Task: estimate the r2SCAN on r2SCAN+rVV10 geometries result for an O atom (in C7H5CoO2; bonded to C) of reacted CoCp(CO)2 (inserted into a surface Si-O bond) on dried amorphous SiO2, with strained, exposed Si and 1.4 free OH per nm² (coverage 0.69 per nm²) (remark: one small patch, and a learned potential made the glass; the surface is metastable, as it has a lower form; other products may be lower).
Answer: initial-state Bader charge of O (no core hole) -1.19 e, QTAIM charge of O in the presence of the core hole, including the hole's charge -0.71 e and number of electrons gained by the adsorbate on core-hole formation from Bader analysis, which overestimates the charge transfer 0.27

Q: What does r²SCAN give for the complex formed by an O monovacancy and Hf-site Sn in monoclinic hafnium(IV) oxide (charge 0, on the O site with 3 Hf at 2.04 to 2.14 Å)?
A: The Bader effective charge of an individual O atom at a distance of 2.3 Å from the defect center is -1.29 e, the Bader effective charge of an individual O atom at a distance of 2.4 Å from the defect center is -1.29 e, the Bader effective charge of an individual O atom at a distance of 2.5 Å from the defect center is -1.33 e, the Bader effective charge of an individual Hf atom at a distance of 2.6 Å from the defect center is 2.56 e, the Bader effective charge of an individual O atom at a distance of 2.6 Å from the defect center is -1.33 e and the Bader effective charge of an individual Hf atom at a distance of 2.9 Å from the defect center is 2.58 e.